DFT results

| Crystal | Symmetry | Functional | Remark | Electron effective mass [m_e] |
|---|---|---|---|---|
| Ba$_2$KOP | #123 | GGA-PBEsol | - | 0.17 |
| I$_2$SSr$_2$ | #166 | r2SCAN+D3(BJ) | - | 0.80 |
| CaBiPO6 | P312 | TASK | - | 0.66 |
| Cs$_2$IN$_3$ | #127 | HSE | - | 0.66 |
| AgNa$_2$O$_2$Rb | #58 | LDA+U | - | 0.81 |
| BiBr$_4$HgSnTl | #8 | GGA-PBEsol | doubtful: it relaxed to a cell whose proportions differ from the given one's by over 8% | 0.24 |
| BeCsSb | #187 | r²SCAN | doubtful | 0.39 |
| ordered CaHg$_{0.5}$Zn$_{0.5}$Te$_2$ | #160 | r2SCAN+D4 | - | 0.12 |
| Ag$_3$Au$_3$F$_2$H$_4$ | #8 | TASK | - | 0.27 |
| ordered Cs$_{0.5}$Na$_{0.5}$MgSb | #164 | HSE | - | 0.30 |
| ordered Cd$_{0.25}$Zn$_{0.75}$S$_{0.75}$Te$_{0.25}$ | #8 | mBJ | - | 0.25 |
| SnGe3Se4 | Cm | LDA | doubtful | 0.41 |
| BaPbSr | #216 | r²SCAN | doubtful | 0.15 |
| P2S | P21/m | rev-vdW-DF2 | - | 0.33 |
| Ba2CdBi2 | Cmc21 | HSE12s | - | 0.07 |
| Ge$_2$NbO$_8$Y | #82 | r²SCAN | doubtful | 2.75 |